With r2SCAN meta-GGA, we obtain for Co6Ni5Rh [Cmmm] a magnetic moment on the rhodium atom of 0.81 μ_B.

Calculations on Pd7O8 [Pm-3] with r2SCAN meta-GGA yield a magnetic moment on the oxygen atom of 0.16 μ_B.

Calculations on O4PuY [P4/mmm, tetragonal] with r2SCAN+U yield a magnetic moment on the plutonium atom of 2.95 μ_B and a magnetic moment on the oxygen atom of -0.07 μ_B.

With r2SCAN meta-GGA, we obtain for K2PbCu(NO2)6 (potassium lead hexanitrocuprate(II)) [Fmmm, orthorhombic] a magnetic moment on the copper atom of 0.54 μ_B.

Calculations on CdCl6Pa [R-3, rhombohedral] with r2SCAN+rVV10 yield a magnetic moment on the protactinium atom of 0.93 μ_B.

With r2SCAN meta-GGA, we obtain for ZrSnS2 [P63/mmc] a magnetic moment on the zirconium atom of 0.30 μ_B.

With r2SCAN meta-GGA, we obtain for Co6SbY12 [Im-3, cubic] a magnetic moment on the yttrium atom of -0.12 μ_B and a magnetic moment on the cobalt atom of 0.96 μ_B.

With r2SCAN meta-GGA, we obtain for CoNi2RhSc4 [R-3m, rhombohedral] a magnetic moment on the cobalt atom of 1.42 μ_B, a magnetic moment on the nickel atom of 0.50 μ_B and a magnetic moment on the rhodium atom of 0.21 μ_B.